Computed values

GdAu2 in I4/mmm, tetragonal; r²SCAN; formation enthalpy: -0.85 eV per atom
ZnGaSnSb3 in Imm2, orthorhombic; r2SCAN+rVV10; formation enthalpy: -0.09 eV per atom